Crystal  Space group  Case  Method  Remark  Result  measured
Zr3SiO8  I-42m, No. 121  neutral Zr-site vacancy (4-fold site), 24 atoms per supercell, pure elements as reference  LAK  doubtful: it includes the strain energy of another functional's geometry  E_form 16.56 eV  -
TaCo4Ag  F-43m, No. 216  -  HISS  -  near-Fermi-level density of states (DOS, window half-width ≈ 0.4 eV) 0.453 states/eV per atom; spin polarisation in the vicinity of the Fermi level -34.15 %; maximum local spin moment 1.972 μB  -
Sc4PdZnGa2  R-3m, No. 166  (11-20) surface, t_film = 11.7 Å  HSE06 hybrid DFT  -  workfunction 3.83 eV  -
Hf2CoN2  I4/mmm, No. 139  -  HSE06 hybrid DFT  -  near-Fermi-level density of states (DOS, window half-width ≈ 0.2 eV) 0.237 states/eV per atom  -
Cs2CuAuCl6  I4/mmm, No. 139  -  HSE06 hybrid DFT  -  lattice parameter along the a axis 7.467 angstrom; cell length c 11.06 angstrom; ρ 3.980 g/cm3; average nearest-neighbor distance 2.555 angstrom; shortest nearest-neighbor distance 2.143 angstrom  -
Zr4RhGe  I422, No. 97  -  HSE06 hybrid DFT  -  near-Fermi-level density of states (DOS, window half-width ≈ 0.2 eV) 0.698 states/eV per atom  -
Mn2CoS2O4  Cm, No. 8  -  rVV10  -  near-Fermi-level density of states (DOS, window half-width ≈ 0.4 eV) 0.433 states/eV per atom; spin polarisation in the vicinity of the Fermi level 58.52 %; maximum local spin moment 2.599 μB  -
TiCoP  Pnma  (001) surface, 10.2 Å film  HSE06 hybrid DFT  -  workfunction 3.56 eV  -
BaLaNi2As2  P-3m1, No. 164  (11-20) surface, t_film = 6.2 Å  HSEsol  -  near-Fermi-level density of states (DOS, window half-width ≈ 0.2 eV) 0.684 states/eV per atom  -
6H-BaRuO3  P63/mmc  -  r2SCAN meta-GGA  -  lattice parameter along the a axis 5.716 angstrom; cell length c 14.00 angstrom  a = 5.713, c = 14.05 Å (6H perovskite)
Sr2CoO2Cl2  I4/mmm, No. 139  neutral interstitial H atom, supercell of 35 atoms  HSE06 hybrid DFT  -  near-Fermi-level density of states (DOS, window half-width ≈ 0.4 eV) 0.025 states/eV per atom; spin polarisation in the vicinity of the Fermi level -100 %; net spin magnetic moment per cell 14 μB; maximum local spin moment 2.602 μB  -
Ag2TeS  Cmc21  (110) surface, 12.2 Å film  vdW-DF3-opt1  doubtful: it includes the strain energy of another functional's geometry  surface energy γ 0.54 J/m2  -
VNi2Ga  P4/mmm, No. 123  (110) surface, t_film = 3.7 Å  DFT-LDA  -  calculated Eg 0.00 eV  -
MgScRuIrZn2  P1  -  DFT (PBEsol)  -  near-Fermi-level density of states (DOS, window half-width ≈ 0.4 eV) 0.492 states/eV per atom; alloy formation enthalpy from the Amm2 parent compounds Mg2RuIrZn2 and Sc2RuIrZn2 -19.98 meV per atom  -
MoSi2-type OsAl2  -  (001) surface, t_film = 8.3 Å  DFT-LDA  doubtful: it includes the strain energy of another functional's geometry  surface energy γ 2.22 J/m2  -
RbKPdBr4  Pmmm, No. 47  Br-site I, 1 of 16 replaced  mTASK  -  calculated HOMO-LUMO energy gap ΔEHL 2.017 eV  -
Ba3Mg2In7  C2/m, No. 12  neutral In-site vacancy (7-fold site), 36 atoms per supercell, pure elements as reference  DFT (PBEsol)  -  E_form 1.08 eV  -
Sn2GeTe4  P-1, No. 2  Sn-site Sb, 1 of 10 replaced  MACE-MPA-0 (machine-learned potential)  -  energy of substitution 0.19 eV  -
Ag2ZnSnS4  I-42m, No. 121  -  r2SCAN0  -  cell volume per atom 22.8 Å³ per atom  -
V2Pt3Se5Te5  Cm  -  HISS  -  maximum local spin moment 1.835 μB  -
Y2Sc3In3N8  C2/m, No. 12  N-site Ge (site 3 of 5), 1 of 16 replaced  r2SCAN meta-GGA  -  energy of substitution 5.82 eV  -
Y3Cu2Au  P4/mmm, No. 123  -  r2SCAN meta-GGA  doubtful  GH 33.53 GPa; Poisson's ratio (Hill) 0.317; longitudinal wave velocity of the polycrystalline aggregate 4.063 km/s; shear sound speed (polycrystalline) 2.103 km/s; θD from the mean sound velocity 251.8 K  -
Mg4Al7Ge  C2, No. 5  intermediate pair  PET-OMat-S (machine-learned potential)  -  pair interaction energy (negative = attractive) 0.028 eV  -
AuAg4Al  Cmmm  -  PET-OMat-S (machine-learned potential)  -  cell volume per atom 17.3 Å³ per atom  -